Computed values

LAK on r²SCAN geometries gives an In atom (bonded to 5 O; 3.24 Å from the defect) at interstitial H (charge -1; as a hydroxyl; nearest metals Ga at 2.3 Å, In at 2.8 Å, In at 2.9 Å, In at 3.2 Å and In at 3.3 Å) in InGaZnO<sub>4</sub> (amorphous) (remark: such values missed their lab check, which had only other elements; a learned potential made the glass; it may ionize in a larger cell; metals trap two of the electrons, and in HSE06 such forms are almost never as stable as charge +1) a C_Q (e²qQ/h) of ¹¹⁵In of 149 MHz.